Calculated properties

formula & space group & system & method & remark & result & observed \\
\hline
6R-tantalum diselenide & - & Bi incorporated on the Se sublattice (Bi_{Se}) (site 1 of 4), 1 out of 16 & rev-vdW-DF2 & doubtful: the cells may differ in a second way, such as a distortion that only some of them made, so their differences needn't come from the stated change & near-Fermi-level density of states (DOS, window half-width ≈ 0.4 eV) 0.551 states/eV per atom & - \\
trigonal AlN2Ta & P3m1 & - & r2SCAN & - & θ_D from elastic constants 446.1 K & - \\
orthorhombic silver indium selenide (010) surface & - & 8.5 Å thick film & optB86b-vdW & - & calculated lowest direct band-gap energy E_dir 1.006 eV & bulk AgInSe2 (I-42d): band gap 1.18 eV \\
rhombohedral In3Mg2S8V & R-3m & neutral antisite Mg on the In sublattice (Mg_{In}), vs. pure elements, 28 atoms/cell & SevenNet-0 (machine-learned potential) & - & ΔE_f -1.36 eV & - \\
tetragonal Pd3Te4 & I41/amd & Ni incorporated on the Pd sublattice (Ni_{Pd}) (4-fold site), 1 out of 12 & PBEsol & - & substitutional energy 0.37 eV & - \\
cubic Cs2IrKO6 & Fm-3m & F incorporated on the O sublattice (F_{O}), 1 out of 24 & r2SCAN & doubtful: the cells may be in different spin or electronic states, so their differences needn't come from the stated change & calculated width of the largest electronic gap close to E_F 0.466 eV; calculated HOMO-LUMO gap 0.021 eV & - \\
rhombohedral BiO3Y (0001) surface & R-3 & 9.8 Å thick film & PBEsol & - & surface energy σ 0.86 J m⁻² & - \\
orthorhombic Al4CS4 & Cmc21 & - & r2SCAN & - & average volume per atom 19.7 Å³/atom & - \\